| Compound | System | Functional | Remark | Result |
|---|---|---|---|---|
| amorphous In-Zn mixed oxide with a molar In-to-Zn ratio of 5:1 | Zn atom (bonded to 4 O; 3.91 Å from the defect) at an O vacancy holding two H (charge +2; as one H on metal and a hydroxyl; the missing O was bonded to 3 In; nearest metals In at 2.0 Å, In at 2.3 Å, In at 2.7 Å, Zn at 2.8 Å and In at 3.5 Å) | r²SCAN | such values missed their lab check; a learned potential made the glass | zinc-67 quadrupolar coupling C_Q 19.3 MHz; asymmetry parameter η of the electric field gradient tensor 0.42 |
| amorphous In-Zn mixed oxide with a molar In-to-Zn ratio of 1:5 | Zn atom (bonded to 4 O; 3.93 Å from the defect) at an O vacancy holding two H (charge +2; as one H on metal and a hydroxyl; the missing O was bonded to 2 In and 2 Zn; nearest metals Zn at 1.9 Å, Zn at 1.9 Å, In at 2.6 Å, In at 2.9 Å and Zn at 3.3 Å) | LAK on r2SCAN geometries | such values missed their lab check; a learned potential made the glass | zinc-67 quadrupolar coupling C_Q -7.8 MHz |
| amorphous oxide with a metal composition of In:Ga:Zn = 3:2:1 | Zn atom (bonded to 4 O at 1.93 to 1.98 Å), quenched, defect-free, sample ID 6 | LAK on r2SCAN geometries | such values missed their lab check; a learned potential made the glass | zinc-67 quadrupolar coupling C_Q -13.6 MHz |
| amorphous Ga-Zn mixed oxide with a molar Ga-to-Zn ratio of 1:2 | Zn atom (bonded to 4 O; 3.59 Å from the defect) at interstitial H (charge -1; as a hydroxyl; nearest metals Zn at 2.4 Å, Zn at 2.5 Å, Zn at 2.6 Å, Zn at 2.6 Å and Ga at 3.2 Å) | HSE06 on r2SCAN geometries | such values missed their lab check; a learned potential made the glass; metals trap two of the electrons, and in HSE06 such forms are almost never as stable as charge +1; includes a lasting rearrangement of the glass | zinc-67 quadrupolar coupling C_Q -51.6 MHz |
| amorphous oxide with a metal composition of In:Ga:Zn = 2:1:1 | Zn atom (bonded to 4 O; 3.95 Å from the defect) at an O vacancy with one H 3.7 Å away (charge -1; as H on metal; the missing O was bonded to 1 In, 1 Ga and 1 Zn; the metals nearest to the vacant site are In at 2.2 Å, In at 2.6 Å, Ga at 3.3 Å, Zn at 3.6 Å and Ga at 3.8 Å) | LAK on r2SCAN geometries | such values missed their lab check; a learned potential made the glass; it may ionize in a larger cell; metals trap two of the electrons, and in HSE06 such forms are almost never as stable as charge +1; includes a lasting rearrangement of the glass | zinc-67 quadrupolar coupling C_Q 29.0 MHz |
| amorphous Ga-Zn mixed oxide with a molar Ga-to-Zn ratio of 1:5 | Zn atom (bonded to 4 O; 2.46 Å from the defect) at interstitial H (charge +1; as a hydroxyl; nearest metals Zn at 2.3 Å, Zn at 2.3 Å, Zn at 2.5 Å, Zn at 2.6 Å and Zn at 2.6 Å) | r²SCAN | such values missed their lab check; a learned potential made the glass; the sign means little, as η is near 1 | zinc-67 quadrupolar coupling C_Q -20.5 MHz; asymmetry parameter η of the electric field gradient tensor 0.95 |
| amorphous In-Ga-Zn oxide (In:Ga:Zn = 5:1:6) | Zn atom (bonded to 4 O at 1.92 to 2.15 Å), defect-free, quenched sample 7 | r2SCAN with semicore states | such values missed their lab check; a learned potential made the glass | zinc-67 quadrupolar coupling C_Q -24.5 MHz |
| amorphous In-Zn mixed oxide with a molar In-to-Zn ratio of 1:3 | Zn atom (bonded to 4 O; 2.34 Å from the defect) at two interstitial H from a split H2 (charge 0; as one H on metal and a hydroxyl; the metals nearest to either H are Zn at 1.6 Å, Zn at 2.3 Å, Zn at 2.4 Å, Zn at 2.4 Å and Zn at 2.6 Å) | r²SCAN | such values missed their lab check; a learned potential made the glass | zinc-67 quadrupolar coupling C_Q 25.7 MHz; asymmetry parameter η of the electric field gradient tensor 0.74 |
| amorphous oxide with a metal composition of In:Ga:Zn = 2:1:3 | Zn atom (bonded to 4 O; 2.55 Å from the defect) (the higher in coupling of 2 such) at interstitial H (charge -1; as a hydroxyl; nearest metals Zn at 2.6 Å, Zn at 2.6 Å, In at 2.6 Å, In at 2.8 Å and In at 2.8 Å) | LAK on r2SCAN geometries | such values missed their lab check; a learned potential made the glass; it may ionize in a larger cell; metals trap two of the electrons, and in HSE06 such forms are almost never as stable as charge +1; includes a lasting rearrangement of the glass | zinc-67 quadrupolar coupling C_Q 22.3 MHz |
| amorphous oxide with a metal composition of In:Ga:Zn = 1:1:4 | Zn atom (bonded to 3 O; to 4 O without the defect; 1.80 Å from the defect) at an O vacancy (charge 0; the missing O was bonded to 4 Zn; nearest metals Zn at 1.6 Å, Zn at 1.7 Å, Zn at 1.8 Å, Zn at 1.8 Å and Ga at 3.5 Å) | LAK on r2SCAN geometries | such values missed their lab check; a learned potential made the glass | zinc-67 quadrupolar coupling C_Q 9.0 MHz |
| amorphous In-Zn mixed oxide with a molar In-to-Zn ratio of 2:1 | Zn atom (bonded to 4 O; 3.75 Å from the defect) at an O vacancy (charge +2; the missing O was bonded to 1 In and 3 Zn; nearest metals Zn at 1.8 Å, Zn at 2.0 Å, In at 2.7 Å, Zn at 2.7 Å and In at 3.3 Å) | r²SCAN | such values missed their lab check; a learned potential made the glass | zinc-67 quadrupolar coupling C_Q -23.7 MHz; asymmetry parameter η of the electric field gradient tensor 0.52 |
| amorphous Ga-Zn mixed oxide with a molar Ga-to-Zn ratio of 5:1 | Zn atom (bonded to 5 O; 2.37 Å from the defect) at interstitial H (charge +1; as a hydroxyl; nearest metals Ga at 2.3 Å, Zn at 2.4 Å, Zn at 2.8 Å, Ga at 3.0 Å and Ga at 3.3 Å) | LAK on r2SCAN geometries | such values missed their lab check; a learned potential made the glass | zinc-67 quadrupolar coupling C_Q -6.9 MHz |